Computed values

| Crystal | Symmetry | System | Method | Work function Φ [eV] |
|---|---|---|---|---|
| HfZrTiN3 | Imm2 | (0 1 0) face, 9.0 Å thick layer | revPBE | 2.16 |
| Cu2Al3 | P-3m1 | (10-10) surface, 7.2 Å film | PBEsol | 4.37 |
| BaCaSi4 | C2221 | (110) surface, 19.5 Å film | PBEsol | 2.73 |
| GeSb2Te4 | R-3m | (10-11) face, 7.3 Å thick layer | PBEsol | 4.56 |
| CoNi4Al5 | P4/m | (110) surface, 18.3 Å film | PBE | 4.26 |
| WMn | Cmmm | (010) surface, 6.4 Å film | PBEsol | 4.85 |
| GeSi3C3Sn | P3m1 | (11-20) face, 5.1 Å thick layer | PBE | 4.75 |
| Co3Si | P6_3/mmc | (0001) face, 5.9 Å thick layer | PBE | 4.79 |